## MgInAlO₄ [No. 160], aluminum-site lead, site fraction 1/4
rSCAN results
remark: doubtful
net spin magnetic moment per cell: 0.121 μ_B
largest local spin magnetic moment μ_spin: 0.025 μ_B

## CrCo₃Si₄ [No. 146], neutral silicon vacancy (next to 6 Co, 1 Cr and 6 Si), cell size N_atoms = 32
PBEsol results
remark: doubtful
net spin magnetic moment per cell: 4.755 μ_B

## MnS [R-3m], Se substituting for S, 1 in 14
PBE results
net spin magnetic moment per cell: 0.000 μ_B
largest local spin magnetic moment μ_spin: 3.965 μ_B

## delafossite copper indium oxide, indium-site mercury, site fraction 1/7
PBEsol results
net spin magnetic moment per cell: 1 μ_B
largest local spin magnetic moment μ_spin: 0.100 μ_B

## InAl2P3 [P3m1], neutral Al vacancy (site 2 of 2), 24-atom cell
RPBE results
remark: doubtful: the moment doesn't fit the electron count, so bands are partly filled on this k-mesh
net spin magnetic moment per cell: 0.899 μ_B
largest local spin magnetic moment μ_spin: 0.405 μ_B

## YInV2O8 [I-4], neutral O vacancy (3-fold site), 24-atom cell
r²SCAN results
net spin magnetic moment per cell: 2 μ_B
largest local spin magnetic moment μ_spin: 1.205 μ_B

## Al₄GeO₈ [No. 12], aluminum-site zinc (4-fold site), with 25% zinc
LDA results
remark: doubtful: the moment doesn't fit the electron count, so bands are partly filled on this k-mesh
net spin magnetic moment per cell: 0.572 μ_B
largest local spin magnetic moment μ_spin: 0.243 μ_B

## vacancy-ordered double perovskite Cs2PbCl6 [Fm-3m], Ga substituting for Pb, 1 in 4
PBE results
net spin magnetic moment per cell: 0.999 μ_B
largest local spin magnetic moment μ_spin: 0.115 μ_B

## CaIn₂As₂ [No. 194], neutral antisite indium on the calcium sublattice, cell size N_atoms = 30
PBE results
remark: doubtful: the moment doesn't fit the electron count, so bands are partly filled on this k-mesh
net spin magnetic moment per cell: 0.551 μ_B
largest local spin magnetic moment μ_spin: 0.058 μ_B

## Cu2WS4, As substituting for S in a sheet, 25% As
PBEsol results
remark: doubtful
net spin magnetic moment per cell: 0.280 μ_B
largest local spin magnetic moment μ_spin: 0.055 μ_B

## Li₂BiAsO₆ [No. 146], neutral native bismuth interstitial, cell size N_atoms = 40
PBE results
net spin magnetic moment per cell: 0.998 μ_B
largest local spin magnetic moment μ_spin: 0.176 μ_B

## Mg3Al2O6 [R3m], Sb substituting for Mg (site 2 of 3), 1 in 12
PBEsol results
net spin magnetic moment per cell: 1 μ_B
largest local spin magnetic moment μ_spin: 0.195 μ_B